Y$_{15}$SmO$_{24}$ [C2]; r2SCAN meta-GGA; depth of the hole polaron level: 1.47 eV; hole self-trapping energy: 0.518 eV
Sn$_{6}$GeO$_{8}$ [P6$_{3}$mc]; r2SCAN meta-GGA; depth of the hole polaron level: 0.87 eV; hole self-trapping energy: 0.308 eV
Y$_{2}$Ba$_{2}$O$_{5}$ [Pbam]; r2SCAN meta-GGA; depth of the hole polaron level: 1.64 eV; hole self-trapping energy: 0.66 eV
LiNbO3-type TiMgO$_{3}$; r2SCAN meta-GGA; depth of the hole polaron level: 1.81 eV; hole self-trapping energy: 0.637 eV
monoclinic ZrO2 [P21/c]; r2SCAN meta-GGA; depth of the hole polaron level: 1.26 eV; hole self-trapping energy: 0.384 eV
delafossite CuYO$_{2}$ [R$\bar{3}$m]; r2SCAN+rVV10; depth of the hole polaron level: 0.65 eV; hole self-trapping energy: 0.154 eV
SnCaO$_{3}$ [Pnma]; r2SCAN meta-GGA; depth of the hole polaron level: 1.68 eV; hole self-trapping energy: 0.582 eV
Ta$_{3}$Bi$_{7}$O$_{18}$ [P1]; r2SCAN meta-GGA; depth of the hole polaron level: 1.33 eV; hole self-trapping energy: 0.54 eV
cubic antiperovskite Na$_{3}$OBr; r2SCAN meta-GGA; depth of the hole polaron level: 1.52 eV; hole self-trapping energy: 0.62 eV
orthorhombic Ta$_{2}$Bi$_{2}$CaO$_{9}$; r2SCAN meta-GGA; depth of the hole polaron level: 1.34 eV; hole self-trapping energy: 0.525 eV
Ca3TeO6 [P21/c]; r2SCAN meta-GGA; depth of the hole polaron level: 1.92 eV; hole self-trapping energy: 0.731 eV
CF4 [C2/c]; r2SCAN+rVV10; depth of the hole polaron level: 3.99 eV; hole self-trapping energy: 1.058 eV